DFT results

1. delafossite CuGaO2 (space group R-3m), -0.5% biaxial strain in the (10-10) plane: PET-OMat-S+D3(BJ) (machine-learned potential) E$_{strained}$ − E$_{unstrained}$ 0.666 meV per atom, mean in-plane stress (negative in compression) -1.928 GPa